Simulation summary

## Cs2HgCl4 (cesium mercury chloride) (P21), +1.6% (010) biaxial strain
HSE06@PBE results
calculated electronic band gap: 4.28 eV